Computed values

gas-phase reaction HfI4 + Si(NH2)4 → Hf(NHSi(NH2)3)I3 + HI, second reactant: a molecular model of an amino group; surface modeled: silicon nitride | transition-state theory with Eckart tunneling on ωB97M-V//ωB97X-D3(BJ) (remark: not checked against measurements; the pair has a much lower bound form, so the molecule may stay on the site instead; another of the model's groups binds in the highest saddle, which may lie too low; overstated, as the saddle lies below the reactants; the pair may be trapped as a complex) | log₁₀ of the rate coefficient in cm³ molecule⁻¹ s⁻¹ at 100 °C in the high-pressure limit: -12.3 | log₁₀ of the rate coefficient in cm³ molecule⁻¹ s⁻¹ at 200 °C in the high-pressure limit: -12.8 | log₁₀ of the rate coefficient in cm³ molecule⁻¹ s⁻¹ at 300 °C in the high-pressure limit: -13.2 | log₁₀ of the rate coefficient in cm³ molecule⁻¹ s⁻¹ at 400 °C in the high-pressure limit: -13.4
gas-phase H-atom attack on Ni(dmap)2 that leaves Ni(CH3N(CH3)CH2CH(CH2)O)(dmap) and releases H2, dmap: 1-dimethylamino-2-propoxide | transition-state theory with Eckart tunneling on r2SCAN-D4//ωB97X-D3(BJ) (remark: not checked against measurements; spin-contaminated) | log₁₀ of the rate coefficient in cm³ molecule⁻¹ s⁻¹ at 100 °C in the high-pressure limit: -11.6 | log₁₀ of the rate coefficient in cm³ molecule⁻¹ s⁻¹ at 200 °C in the high-pressure limit: -11.3 | log₁₀ of the rate coefficient in cm³ molecule⁻¹ s⁻¹ at 300 °C in the high-pressure limit: -11.1 | log₁₀ of the rate coefficient in cm³ molecule⁻¹ s⁻¹ at 400 °C in the high-pressure limit: -11.0
metathesis reaction ZrCl4 + SiH(CH3)3 → ZrHCl3 + SiCl(CH3)3 in the gas phase | transition-state theory with Eckart tunneling on PBE0-D3(BJ)//ωB97X-D3(BJ) (remark: not checked against measurements) | log₁₀ of the rate coefficient in cm³ molecule⁻¹ s⁻¹ at 100 °C in the high-pressure limit: -26.4 | log₁₀ of the rate coefficient in cm³ molecule⁻¹ s⁻¹ at 200 °C in the high-pressure limit: -23.9 | log₁₀ of the rate coefficient in cm³ molecule⁻¹ s⁻¹ at 300 °C in the high-pressure limit: -22.2 | log₁₀ of the rate coefficient in cm³ molecule⁻¹ s⁻¹ at 400 °C in the high-pressure limit: -21.1
gas-phase abstraction from VCl4 by atomic hydrogen to form VCl3 and HCl | transition-state theory with Eckart tunneling on CCSD(T)//ωB97X-D3(BJ) (remark: not checked against measurements; its basis overbinds saddles with such heavy atoms, so the barrier is probably too low) | log₁₀ of the rate coefficient in cm³ molecule⁻¹ s⁻¹ at 100 °C in the high-pressure limit: -12.3 | log₁₀ of the rate coefficient in cm³ molecule⁻¹ s⁻¹ at 200 °C in the high-pressure limit: -11.8 | log₁₀ of the rate coefficient in cm³ molecule⁻¹ s⁻¹ at 300 °C in the high-pressure limit: -11.5 | log₁₀ of the rate coefficient in cm³ molecule⁻¹ s⁻¹ at 400 °C in the high-pressure limit: -11.2
gas-phase abstraction Ru(Me-amd)2(CO)2 + H → Ru(CH3NC(CH3)NCH2)(Me-amd)(CO)2 + H2, Me-amd: N,N'-dimethylacetamidinate | transition-state theory with Eckart tunneling on PBE0-D3(BJ)//ωB97X-D3(BJ) (remark: not checked against measurements) | log₁₀ of the rate coefficient in cm³ molecule⁻¹ s⁻¹ at 100 °C in the high-pressure limit: -10.6 | log₁₀ of the rate coefficient in cm³ molecule⁻¹ s⁻¹ at 200 °C in the high-pressure limit: -10.7 | log₁₀ of the rate coefficient in cm³ molecule⁻¹ s⁻¹ at 300 °C in the high-pressure limit: -10.7 | log₁₀ of the rate coefficient in cm³ molecule⁻¹ s⁻¹ at 400 °C in the high-pressure limit: -10.7
gas-phase abstraction from Nb(CH3O)5 by atomic hydrogen to form Nb(CH3O)4(HCHO) and H2 | transition-state theory with Eckart tunneling on PBE0-D3(BJ)//ωB97X-D3(BJ) (remark: not checked against measurements) | log₁₀ of the rate coefficient in cm³ molecule⁻¹ s⁻¹ at 100 °C in the high-pressure limit: -12.1 | log₁₀ of the rate coefficient in cm³ molecule⁻¹ s⁻¹ at 200 °C in the high-pressure limit: -11.9 | log₁₀ of the rate coefficient in cm³ molecule⁻¹ s⁻¹ at 300 °C in the high-pressure limit: -11.7 | log₁₀ of the rate coefficient in cm³ molecule⁻¹ s⁻¹ at 400 °C in the high-pressure limit: -11.5
the gas-phase ligand exchange Ta((CH3)3CN)(N(CH3)2)3 + Si2H6 → TaH((CH3)3CN)(N(CH3)2)2 + CH3N(CH3)SiH2SiH3 | transition-state theory with Eckart tunneling on r2SCAN-D4//ωB97X-D3(BJ) (remark: not checked against measurements) | log₁₀ of the rate coefficient in cm³ molecule⁻¹ s⁻¹ at 100 °C in the high-pressure limit: -21.5 | log₁₀ of the rate coefficient in cm³ molecule⁻¹ s⁻¹ at 200 °C in the high-pressure limit: -20.4 | log₁₀ of the rate coefficient in cm³ molecule⁻¹ s⁻¹ at 300 °C in the high-pressure limit: -19.7 | log₁₀ of the rate coefficient in cm³ molecule⁻¹ s⁻¹ at 400 °C in the high-pressure limit: -19.1
gas-phase reaction MoH2Cp2 + SiCl(OSiH3)3 → MoH2CpCl + Si(OSiH3)3(cyclo[CHCHCHCHCH]), second reactant: a molecular model of a chloride; surface modeled: silica | transition-state theory with Eckart tunneling on PBE0-D3(BJ)//ωB97X-D3(BJ) (remark: not checked against measurements) | log₁₀ of the rate coefficient in cm³ molecule⁻¹ s⁻¹ at 100 °C in the high-pressure limit: -43.9 | log₁₀ of the rate coefficient in cm³ molecule⁻¹ s⁻¹ at 200 °C in the high-pressure limit: -38.3 | log₁₀ of the rate coefficient in cm³ molecule⁻¹ s⁻¹ at 300 °C in the high-pressure limit: -34.7 | log₁₀ of the rate coefficient in cm³ molecule⁻¹ s⁻¹ at 400 °C in the high-pressure limit: -32.1
gas-phase reaction Al(CH3CH(CH3)O)(CH3)2 + Si(NH2)4 → Al(CH3)2(NH2) + Si(NH2)3(OCH(CH3)2), second reactant: a molecular model of an amino group; surface modeled: silicon nitride | transition-state theory with Eckart tunneling on PW6B95-D3(BJ)//ωB97X-D3(BJ) (remark: not checked against measurements; the pair has a much lower bound form, so the molecule may stay on the site instead; overstated, as the saddle lies below the reactants) | log₁₀ of the rate coefficient in cm³ molecule⁻¹ s⁻¹ at 100 °C in the high-pressure limit: -9.7 | log₁₀ of the rate coefficient in cm³ molecule⁻¹ s⁻¹ at 200 °C in the high-pressure limit: -10.8 | log₁₀ of the rate coefficient in cm³ molecule⁻¹ s⁻¹ at 300 °C in the high-pressure limit: -11.8 | log₁₀ of the rate coefficient in cm³ molecule⁻¹ s⁻¹ at 400 °C in the high-pressure limit: -12.5
the gas-phase insertion TiBr4 + SiCl2 → Ti(SiBrCl2)Br3 | transition-state theory with Eckart tunneling on CCSD(T)//ωB97X-D3(BJ) (remark: the same calculation in ωB97M-V missed its lab check on rates; part of the path wasn't followed, so the barrier may be higher; may be far slower at low pressure; its basis overbinds saddles with such heavy atoms, so the barrier is probably too low) | log₁₀ of the rate coefficient in cm³ molecule⁻¹ s⁻¹ at 100 °C in the high-pressure limit: -18.6 | log₁₀ of the rate coefficient in cm³ molecule⁻¹ s⁻¹ at 200 °C in the high-pressure limit: -17.7 | log₁₀ of the rate coefficient in cm³ molecule⁻¹ s⁻¹ at 300 °C in the high-pressure limit: -17.1 | log₁₀ of the rate coefficient in cm³ molecule⁻¹ s⁻¹ at 400 °C in the high-pressure limit: -16.6
the gas-phase ligand exchange WO2Cl2 + Si2H6 → WH(O)2Cl + SiH3SiH2Cl | transition-state theory with Eckart tunneling on r2SCAN-D4//ωB97X-D3(BJ) (remark: not checked against measurements) | log₁₀ of the rate coefficient in cm³ molecule⁻¹ s⁻¹ at 100 °C in the high-pressure limit: -29.1 | log₁₀ of the rate coefficient in cm³ molecule⁻¹ s⁻¹ at 200 °C in the high-pressure limit: -26.0 | log₁₀ of the rate coefficient in cm³ molecule⁻¹ s⁻¹ at 300 °C in the high-pressure limit: -24.0 | log₁₀ of the rate coefficient in cm³ molecule⁻¹ s⁻¹ at 400 °C in the high-pressure limit: -22.5
reaction CuCl(g) + SiHCl3(g) → Cu(SiCl3)(g) + HCl(g) | transition-state theory with Eckart tunneling on PW6B95-D3(BJ)//ωB97X-D3(BJ) (remark: not checked against measurements) | log₁₀ of the rate coefficient in cm³ molecule⁻¹ s⁻¹ at 100 °C in the high-pressure limit: -24.4 | log₁₀ of the rate coefficient in cm³ molecule⁻¹ s⁻¹ at 200 °C in the high-pressure limit: -21.9 | log₁₀ of the rate coefficient in cm³ molecule⁻¹ s⁻¹ at 300 °C in the high-pressure limit: -20.3 | log₁₀ of the rate coefficient in cm³ molecule⁻¹ s⁻¹ at 400 °C in the high-pressure limit: -19.1
the gas-phase ligand exchange GaF3 + AlH3 → GaHF2 + AlH2F | transition-state theory with Eckart tunneling on r2SCAN-D4//ωB97X-D3(BJ) (remark: not checked against measurements; in ωB97M-V at 300 °C it's limited by collisions, so only an upper bound; overstated, as the saddle lies below the reactants; the pair may be trapped as a complex) | log₁₀ of the rate coefficient in cm³ molecule⁻¹ s⁻¹ at 100 °C in the high-pressure limit: -9.3 | log₁₀ of the rate coefficient in cm³ molecule⁻¹ s⁻¹ at 200 °C in the high-pressure limit: -9.3 | log₁₀ of the rate coefficient in cm³ molecule⁻¹ s⁻¹ at 300 °C in the high-pressure limit: -9.3 | log₁₀ of the rate coefficient in cm³ molecule⁻¹ s⁻¹ at 400 °C in the high-pressure limit: -9.2
gas-phase reaction HF + Si(NH2)(OSiH3)3 → NH3 + SiF(OSiH3)3, second reactant: a molecular model of an amino group on oxide; surface modeled: silicon oxynitride | transition-state theory with Eckart tunneling on PBE0-D3(BJ)//ωB97X-D3(BJ) (remark: not checked against measurements; overstated, as the saddle lies below the reactants) | log₁₀ of the rate coefficient in cm³ molecule⁻¹ s⁻¹ at 100 °C in the high-pressure limit: -16.6 | log₁₀ of the rate coefficient in cm³ molecule⁻¹ s⁻¹ at 200 °C in the high-pressure limit: -16.2 | log₁₀ of the rate coefficient in cm³ molecule⁻¹ s⁻¹ at 300 °C in the high-pressure limit: -15.9 | log₁₀ of the rate coefficient in cm³ molecule⁻¹ s⁻¹ at 400 °C in the high-pressure limit: -15.7
gas-phase reaction HfCl4 + cyclo[CH2SiH2CH2SiH2] → Hf(CH2SiH2CH2SiH2Cl)Cl3, second reactant: a molecular model of a carbosilane ring of two Si; surface modeled: a low-k organosilicate | transition-state theory with Eckart tunneling on CCSD(T)//ωB97X-D3(BJ) (remark: not checked against measurements; another of the model's groups binds in the highest saddle, which may lie too low; its basis overbinds saddles with such heavy atoms, so the barrier is probably too low) | log₁₀ of the rate coefficient in cm³ molecule⁻¹ s⁻¹ at 100 °C in the high-pressure limit: -28.7 | log₁₀ of the rate coefficient in cm³ molecule⁻¹ s⁻¹ at 200 °C in the high-pressure limit: -25.8 | log₁₀ of the rate coefficient in cm³ molecule⁻¹ s⁻¹ at 300 °C in the high-pressure limit: -23.8 | log₁₀ of the rate coefficient in cm³ molecule⁻¹ s⁻¹ at 400 °C in the high-pressure limit: -22.5
metathesis reaction Rh(CH2CHCH2)(CO)2 + Al(CH3)3 → Rh(CH3)(CO)2 + Al(CH2CHCH2)(CH3)2 in the gas phase | transition-state theory with Eckart tunneling on PW6B95-D3(BJ)//ωB97X-D3(BJ) (remark: not checked against measurements; in ωB97M-V at 300 °C it's limited by the products' separation, so only an upper bound) | log₁₀ of the rate coefficient in cm³ molecule⁻¹ s⁻¹ at 100 °C in the high-pressure limit: -29.1 | log₁₀ of the rate coefficient in cm³ molecule⁻¹ s⁻¹ at 200 °C in the high-pressure limit: -24.6 | log₁₀ of the rate coefficient in cm³ molecule⁻¹ s⁻¹ at 300 °C in the high-pressure limit: -21.6 | log₁₀ of the rate coefficient in cm³ molecule⁻¹ s⁻¹ at 400 °C in the high-pressure limit: -19.5
the gas-phase ligand exchange In(CH3)3 + SiH2Cl2 → InH(CH3)2 + SiHCl2CH3 | transition-state theory with Eckart tunneling on r2SCAN-D4//ωB97X-D3(BJ) (remark: not checked against measurements) | log₁₀ of the rate coefficient in cm³ molecule⁻¹ s⁻¹ at 100 °C in the high-pressure limit: -25.5 | log₁₀ of the rate coefficient in cm³ molecule⁻¹ s⁻¹ at 200 °C in the high-pressure limit: -23.4 | log₁₀ of the rate coefficient in cm³ molecule⁻¹ s⁻¹ at 300 °C in the high-pressure limit: -22.1 | log₁₀ of the rate coefficient in cm³ molecule⁻¹ s⁻¹ at 400 °C in the high-pressure limit: -21.1
gas-phase reaction SiCl(CH3)3 + Si(NH2)4 → Si(CH3)3(NH2) + SiCl(NH2)3, second reactant: a molecular model of an amino group; surface modeled: silicon nitride | transition-state theory with Eckart tunneling on r2SCAN-D4//ωB97X-D3(BJ) (remark: not checked against measurements) | log₁₀ of the rate coefficient in cm³ molecule⁻¹ s⁻¹ at 100 °C in the high-pressure limit: -26.0 | log₁₀ of the rate coefficient in cm³ molecule⁻¹ s⁻¹ at 200 °C in the high-pressure limit: -23.8 | log₁₀ of the rate coefficient in cm³ molecule⁻¹ s⁻¹ at 300 °C in the high-pressure limit: -22.4 | log₁₀ of the rate coefficient in cm³ molecule⁻¹ s⁻¹ at 400 °C in the high-pressure limit: -21.3
metathesis reaction RhCl(CO)2 + AlH(CH3)2 → RhH(CO)2 + Al(CH3)2Cl in the gas phase | transition-state theory with Eckart tunneling on ωB97M-V//ωB97X-D3(BJ) (remark: not checked against measurements; in ωB97M-V at 300 °C it's limited by collisions, so only an upper bound; overstated, as the saddle lies below the reactants; the pair may be trapped as a complex) | log₁₀ of the rate coefficient in cm³ molecule⁻¹ s⁻¹ at 100 °C in the high-pressure limit: -9.5 | log₁₀ of the rate coefficient in cm³ molecule⁻¹ s⁻¹ at 200 °C in the high-pressure limit: -9.4 | log₁₀ of the rate coefficient in cm³ molecule⁻¹ s⁻¹ at 300 °C in the high-pressure limit: -9.4 | log₁₀ of the rate coefficient in cm³ molecule⁻¹ s⁻¹ at 400 °C in the high-pressure limit: -9.4
gas-phase formation of Mo(NH2NH)F5 and HF from MoF6 and N2H4 by protonolysis | transition-state theory with Eckart tunneling on r2SCAN-D4//ωB97X-D3(BJ) (remark: the same calculation in ωB97M-V missed its lab check on rates) | log₁₀ of the rate coefficient in cm³ molecule⁻¹ s⁻¹ at 100 °C in the high-pressure limit: -16.7 | log₁₀ of the rate coefficient in cm³ molecule⁻¹ s⁻¹ at 200 °C in the high-pressure limit: -16.2 | log₁₀ of the rate coefficient in cm³ molecule⁻¹ s⁻¹ at 300 °C in the high-pressure limit: -15.7 | log₁₀ of the rate coefficient in cm³ molecule⁻¹ s⁻¹ at 400 °C in the high-pressure limit: -15.4
gas-phase reaction Ru(C2H5)Cp(CO) + SiF(OH)(OSiH3)2 → RuH(OSiF(OSiH3)2)(C2H5)Cp(CO), second reactant: a molecular model of a silanol beside a fluoride; surface modeled: silica | transition-state theory with Eckart tunneling on PBE0-D3(BJ)//ωB97X-D3(BJ) (remark: not checked against measurements) | log₁₀ of the rate coefficient in cm³ molecule⁻¹ s⁻¹ at 100 °C in the high-pressure limit: -26.0 | log₁₀ of the rate coefficient in cm³ molecule⁻¹ s⁻¹ at 200 °C in the high-pressure limit: -24.2 | log₁₀ of the rate coefficient in cm³ molecule⁻¹ s⁻¹ at 300 °C in the high-pressure limit: -23.0 | log₁₀ of the rate coefficient in cm³ molecule⁻¹ s⁻¹ at 400 °C in the high-pressure limit: -22.1
metathesis reaction Ni(CH2CHCH2)2 + Si2H6 → NiH(CH2CHCH2) + CH2CHCH2SiH2SiH3 in the gas phase | transition-state theory with Eckart tunneling on r2SCAN-D4//ωB97X-D3(BJ) (remark: not checked against measurements) | log₁₀ of the rate coefficient in cm³ molecule⁻¹ s⁻¹ at 100 °C in the high-pressure limit: -29.7 | log₁₀ of the rate coefficient in cm³ molecule⁻¹ s⁻¹ at 200 °C in the high-pressure limit: -24.9 | log₁₀ of the rate coefficient in cm³ molecule⁻¹ s⁻¹ at 300 °C in the high-pressure limit: -21.8 | log₁₀ of the rate coefficient in cm³ molecule⁻¹ s⁻¹ at 400 °C in the high-pressure limit: -19.7
gas-phase formation of SiHCl2NHN(CH3)2 and HCl from SiHCl3 and (CH3)2NNH2 by protonolysis | transition-state theory with Eckart tunneling on PW6B95-D3(BJ)//ωB97X-D3(BJ) (remark: the same calculation in ωB97M-V missed its lab check on rates) | log₁₀ of the rate coefficient in cm³ molecule⁻¹ s⁻¹ at 100 °C in the high-pressure limit: -22.8 | log₁₀ of the rate coefficient in cm³ molecule⁻¹ s⁻¹ at 200 °C in the high-pressure limit: -21.2 | log₁₀ of the rate coefficient in cm³ molecule⁻¹ s⁻¹ at 300 °C in the high-pressure limit: -20.2 | log₁₀ of the rate coefficient in cm³ molecule⁻¹ s⁻¹ at 400 °C in the high-pressure limit: -19.5
gas-phase reaction RuO4 + SiH(OSiH3)3 → RuO2(OSi(OSiH3)3)(OH), second reactant: a molecular model of a hydride; surface modeled: silica | transition-state theory with Eckart tunneling on r2SCAN-D4//ωB97X-D3(BJ) (remark: not checked against measurements) | log₁₀ of the rate coefficient in cm³ molecule⁻¹ s⁻¹ at 100 °C in the high-pressure limit: -17.4 | log₁₀ of the rate coefficient in cm³ molecule⁻¹ s⁻¹ at 200 °C in the high-pressure limit: -16.7 | log₁₀ of the rate coefficient in cm³ molecule⁻¹ s⁻¹ at 300 °C in the high-pressure limit: -16.2 | log₁₀ of the rate coefficient in cm³ molecule⁻¹ s⁻¹ at 400 °C in the high-pressure limit: -15.9
metathesis reaction WOF4 + AlH3 → WH(O)F3 + AlH2F in the gas phase | transition-state theory with Eckart tunneling on ωB97M-V//ωB97X-D3(BJ) (remark: not checked against measurements; in ωB97M-V at 300 °C it's limited by collisions, so only an upper bound; overstated, as the saddle lies below the reactants) | log₁₀ of the rate coefficient in cm³ molecule⁻¹ s⁻¹ at 100 °C in the high-pressure limit: -9.4 | log₁₀ of the rate coefficient in cm³ molecule⁻¹ s⁻¹ at 200 °C in the high-pressure limit: -9.3 | log₁₀ of the rate coefficient in cm³ molecule⁻¹ s⁻¹ at 300 °C in the high-pressure limit: -9.3 | log₁₀ of the rate coefficient in cm³ molecule⁻¹ s⁻¹ at 400 °C in the high-pressure limit: -9.2
metathesis reaction BBr3 + Al(CH3)3 → BBr2CH3 + Al(CH3)2Br in the gas phase | transition-state theory with Eckart tunneling on PW6B95-D3(BJ)//ωB97X-D3(BJ) (remark: not checked against measurements; overstated, as the saddle lies below the reactants) | log₁₀ of the rate coefficient in cm³ molecule⁻¹ s⁻¹ at 100 °C in the high-pressure limit: -15.3 | log₁₀ of the rate coefficient in cm³ molecule⁻¹ s⁻¹ at 200 °C in the high-pressure limit: -15.1 | log₁₀ of the rate coefficient in cm³ molecule⁻¹ s⁻¹ at 300 °C in the high-pressure limit: -15.0 | log₁₀ of the rate coefficient in cm³ molecule⁻¹ s⁻¹ at 400 °C in the high-pressure limit: -14.9
the gas-phase protolysis WF6 + CH3CH(CH3)OH → W(CH3CH(CH3)O)F5 + HF | transition-state theory with Eckart tunneling on r2SCAN-D4//ωB97X-D3(BJ) (remark: the same calculation in ωB97M-V missed its lab check on rates) | log₁₀ of the rate coefficient in cm³ molecule⁻¹ s⁻¹ at 100 °C in the high-pressure limit: -20.5 | log₁₀ of the rate coefficient in cm³ molecule⁻¹ s⁻¹ at 200 °C in the high-pressure limit: -19.4 | log₁₀ of the rate coefficient in cm³ molecule⁻¹ s⁻¹ at 300 °C in the high-pressure limit: -18.6 | log₁₀ of the rate coefficient in cm³ molecule⁻¹ s⁻¹ at 400 °C in the high-pressure limit: -18.1
gas-phase reaction MoO2Br2 + B(OH)(OSiH3)2 → MoO2(OB(OSiH3)2)Br + HBr, second reactant: a molecular model of boron's hydroxyl; surface modeled: silica | transition-state theory with Eckart tunneling on r2SCAN-D4//ωB97X-D3(BJ) (remark: not checked against measurements; another of the model's groups binds in the highest saddle, which may lie too low) | log₁₀ of the rate coefficient in cm³ molecule⁻¹ s⁻¹ at 100 °C in the high-pressure limit: -22.4 | log₁₀ of the rate coefficient in cm³ molecule⁻¹ s⁻¹ at 200 °C in the high-pressure limit: -21.1 | log₁₀ of the rate coefficient in cm³ molecule⁻¹ s⁻¹ at 300 °C in the high-pressure limit: -20.2 | log₁₀ of the rate coefficient in cm³ molecule⁻¹ s⁻¹ at 400 °C in the high-pressure limit: -19.5
the gas-phase ligand exchange Cu(acac)2 + AlH3 → CuH(acac) + AlH2(acac), acac: acetylacetonate | transition-state theory with Eckart tunneling on r2SCAN-D4//ωB97X-D3(BJ) (remark: not checked against measurements; in ωB97M-V at 300 °C it's limited by collisions, so only an upper bound; a far lower saddle may exist; overstated, as the saddle lies below the reactants) | log₁₀ of the rate coefficient in cm³ molecule⁻¹ s⁻¹ at 100 °C in the high-pressure limit: -9.4 | log₁₀ of the rate coefficient in cm³ molecule⁻¹ s⁻¹ at 200 °C in the high-pressure limit: -9.3 | log₁₀ of the rate coefficient in cm³ molecule⁻¹ s⁻¹ at 300 °C in the high-pressure limit: -9.3 | log₁₀ of the rate coefficient in cm³ molecule⁻¹ s⁻¹ at 400 °C in the high-pressure limit: -9.2
gas-phase oxidative addition Pt(CH3)2(cod) + HI → PtH(CH3)2(cod)I, cod: 1,5-cyclooctadiene | transition-state theory with Eckart tunneling on PW6B95-D3(BJ)//ωB97X-D3(BJ) (remark: the same calculation in ωB97M-V missed its lab check on rates; may be far slower at low pressure) | log₁₀ of the rate coefficient in cm³ molecule⁻¹ s⁻¹ at 100 °C in the high-pressure limit: -20.4 | log₁₀ of the rate coefficient in cm³ molecule⁻¹ s⁻¹ at 200 °C in the high-pressure limit: -19.0 | log₁₀ of the rate coefficient in cm³ molecule⁻¹ s⁻¹ at 300 °C in the high-pressure limit: -18.2 | log₁₀ of the rate coefficient in cm³ molecule⁻¹ s⁻¹ at 400 °C in the high-pressure limit: -17.5
gas-phase abstraction from Hf(CH3O)4 by atomic hydrogen to form Hf(CH3O)3(HCHO) and H2 | transition-state theory with Eckart tunneling on ωB97M-V//ωB97X-D3(BJ) (remark: not checked against measurements) | log₁₀ of the rate coefficient in cm³ molecule⁻¹ s⁻¹ at 100 °C in the high-pressure limit: -12.5 | log₁₀ of the rate coefficient in cm³ molecule⁻¹ s⁻¹ at 200 °C in the high-pressure limit: -11.9 | log₁₀ of the rate coefficient in cm³ molecule⁻¹ s⁻¹ at 300 °C in the high-pressure limit: -11.4 | log₁₀ of the rate coefficient in cm³ molecule⁻¹ s⁻¹ at 400 °C in the high-pressure limit: -11.1
gas-phase formation of Sn(HCOO)Cl and HCl from SnCl2 and HCOOH by protonolysis | transition-state theory with Eckart tunneling on PW6B95-D3(BJ)//ωB97X-D3(BJ) (remark: the same calculation in ωB97M-V missed its lab check on rates) | log₁₀ of the rate coefficient in cm³ molecule⁻¹ s⁻¹ at 100 °C in the high-pressure limit: -15.3 | log₁₀ of the rate coefficient in cm³ molecule⁻¹ s⁻¹ at 200 °C in the high-pressure limit: -15.1 | log₁₀ of the rate coefficient in cm³ molecule⁻¹ s⁻¹ at 300 °C in the high-pressure limit: -14.9 | log₁₀ of the rate coefficient in cm³ molecule⁻¹ s⁻¹ at 400 °C in the high-pressure limit: -14.8